Relaxed structures from a DFT study of the recoil ejection of O from the surface of a rearranged form of bare monoclinic ZrO2(001)

They can include metastable forms, forms that only their symmetry keeps from distorting, and reference structures, such as a clean host or a free molecule. Many lattices were held, and may come from another functional. Learned potentials proposed many of the starting structures, and made any amorphous part.

A slab (64 O and 32 Zr atoms), relaxed in r2SCAN with the first 24 atoms held:
96
Lattice="10.2553 0 0 0 10.4642 0 0 0 24.1" pbc="T T F"
O 4.068 3.734 2
O 9.196 3.734 2
O 4.068 8.966 2
O 9.196 8.966 2
O 1.314 1.067 2.239
O 6.441 1.067 2.239
O 1.314 6.299 2.239
O 6.441 6.299 2.239
Zr 2.827 5.001 2.896
Zr 7.954 5.001 2.896
Zr 2.827 10.233 2.896
Zr 7.954 10.233 2.896
Zr 0.121 2.426 3.085
Zr 5.249 2.426 3.085
Zr 0.121 7.658 3.085
Zr 5.249 7.658 3.085
O 1.55 3.726 3.686
O 6.678 3.726 3.686
O 1.55 8.959 3.686
O 6.678 8.959 3.686
O 3.697 1.302 3.989
O 8.825 1.302 3.989
O 3.697 6.534 3.989
O 8.825 6.534 3.989
O 3.964 3.991 4.581
O 9.091 3.991 4.581
O 3.954 9.221 4.618
O 9.081 9.221 4.618
O 0.929 1.57 4.968
O 6.057 1.57 4.968
O 0.929 6.81 4.988
O 6.056 6.81 4.988
Zr 2.52 2.805 5.481
Zr 7.648 2.805 5.481
Zr 2.495 8.065 5.515
Zr 7.623 8.065 5.515
Zr 4.822 0.224 5.826
Zr 9.95 0.224 5.826
Zr 4.807 5.451 5.818
Zr 9.934 5.451 5.818
O 1.236 4.165 6.332
O 6.364 4.165 6.332
O 1.231 9.396 6.368
O 6.358 9.396 6.368
O 3.262 1.275 6.714
O 8.39 1.275 6.714
O 3.234 6.525 6.773
O 8.362 6.525 6.773
O 3.656 3.864 7.138
O 8.784 3.864 7.138
O 3.593 9.072 7.257
O 8.721 9.072 7.257
O 0.556 1.055 7.669
O 5.684 1.055 7.669
O 0.464 6.244 7.712
O 5.592 6.244 7.712
Zr 2.125 4.975 8.104
Zr 7.252 4.975 8.104
Zr 2.099 10.233 8.167
Zr 7.226 10.233 8.167
Zr 4.508 2.502 8.496
Zr 9.636 2.502 8.496
Zr 4.335 7.586 8.567
Zr 9.462 7.586 8.567
O 0.982 3.65 9.046
O 6.109 3.65 9.046
O 0.652 8.988 9.05
O 5.779 8.988 9.05
O 3.013 1.306 9.343
O 8.14 1.306 9.343
O 2.67 6.524 9.459
O 7.798 6.524 9.459
O 3.438 3.971 9.748
O 8.565 3.971 9.748
O 3.061 9.211 9.94
O 8.188 9.211 9.94
O 0.239 1.689 10.435
O 5.367 1.689 10.435
O 5.079 6.788 10.477
O 10.206 6.788 10.477
Zr 2.014 2.692 10.805
Zr 7.141 2.692 10.805
Zr 1.412 8.168 10.909
Zr 6.54 8.168 10.909
Zr 4.139 0.208 11.014
Zr 9.267 0.208 11.014
Zr 3.432 5.638 11.179
Zr 8.56 5.638 11.179
O 0.364 9.493 11.881
O 5.492 9.493 11.881
O 2.881 1.305 11.994
O 8.009 1.306 11.994
O 2.142 4.289 11.955
O 7.269 4.289 11.955
O 2.614 7.134 12.1
O 7.742 7.134 12.1
